crystal	space group	case	method	remark	spin-up minus spin-down electron count in the atom's Voronoi cell [electrons]
monoclinic HfO2	P21/c	Ti on Hf's site next to interstitial N, charge 0, spin 1/2, about C1 symmetry, nucleus: Hf with 7 O at 2.05 to 2.54 Å and 1 N at 2.45 Å, 2.45 Å from the atom with the most spin	PBEsol on HSE06 geometries	this charge is never the stable one	0.024
4H-SiC	P63mc	As on Si's site next to vanadium (V, which isn't a vacancy) on Si's site, 4H polytype, charge +1, spin 1/2, on the hexagonal site of Si and the quasi-cubic site of Si, about Cs symmetry, nucleus: C with 3 Si at 1.87 Å and 1 V at 1.97 Å, 1.97 Å from the atom with the most spin	r²SCAN on HSE06 geometries	-	-0.001